First-principles data

PtAu3 (space group #123) by r2SCAN -> lattice constant a 2.896 Å, lattice constant c 8.084 Å, density 19.25 g/cm³, mean distance to the nearest neighbour 2.855 Å, shortest distance between two atoms 2.841 Å